DFT results

r2SCAN ΔSCF on r2SCAN+rVV10 geometries predicts that a surface Cu atom (bonded to 2 O, and to Cl of the adsorbate; level with the adsorbate-free surface's top heavy atom) beside reacted Si2Cl6 (split into Cl4Si2 (on Cu and O) and 2 × Cl (on Cu)) on bare (111) face of Cu2O (coverage 0.81 per nm²) (remark: its lab check passed, but had no case like this; another termination may be more stable; the surface is metastable, as it has a lower form; other products may be lower; less sure, as electrons probably drifted into a level that the hole pulls down; less sure for a transition metal in a compound) has a core-level Cu 2p3/2 binding-energy shift (relative to the substrate's own line) of -0.30 eV and a final-state (screening) part of the Cu 2p3/2 shift (relative to the substrate's own line) of -0.29 eV.